Simulation summary

| Crystal | Symmetry | Theory | Result |
|---|---|---|---|
| monoclinic GeRb<sub>2</sub>S<sub>3</sub> | C2/m, no. 12 | r2SCAN+rVV10 | hole mass along the b-axis 2.1 m₀; hole effective mass at 4° from the normal to the ab plane 3.2 m₀; hole eff. mass (4° from a) 6.2 m₀ |
| monoclinic O<sub>3</sub>PdSe | P2<sub>1</sub>/m, no. 11 | r2SCAN+rVV10 | hole mass along the b-axis 1.1 m₀; m<sub>h</sub> at 30° to the (100) plane normal 3.1 m₀; effective mass of holes at 30° to the c-axis 6.9 m₀ |
| orthorhombic francium gold neptunium selenide FrAuNpSe<sub>3</sub> | Cmcm, no. 63 | r2SCAN+rVV10 | hole mass along the a-axis 0.50 m₀; hole effective mass along [001] 1.5 m₀; hole mass along the b-axis 18 m₀ |
| triclinic FeO<sub>6</sub>TeZn<sub>2</sub> | P1, no. 1 | r2SCAN+U | effective mass of holes in a direction inclined at 3° to [110] 8.8 m₀ |
| monoclinic BaVO(H<sub>2</sub>PO<sub>4</sub>)(PO<sub>4</sub>)·H<sub>2</sub>O | P2<sub>1</sub>/c, no. 14 | r2SCAN+U | hole mass along the b-axis 4.0 m₀ |
| tetragonal BrOYb | P4/nmm, no. 129 | r2SCAN+rVV10 | hole effective mass in the ab plane 1.6 m₀; hole effective mass along [001] 9.7 m₀ |
| monoclinic potassium cerium tin selenide K<sub>2</sub>CeSnSe<sub>4</sub> | P2/m, no. 10 | r2SCAN+rVV10 | hole eff. mass (5° from a) 0.61 m₀; hole mass along the b-axis 2.8 m₀; hole effective mass at 5° from the normal to the ab plane 10 m₀ |
| triclinic MoNd<sub>2</sub>O<sub>14</sub>Te<sub>4</sub> | P-1, no. 2 | r²SCAN | hole mass along the a-axis 1.1 m₀; hole effective mass m<sub>h</sub>* at 19° from the b* axis 11 m₀; hole effective mass at 20° from the normal to the ab plane 17 m₀ |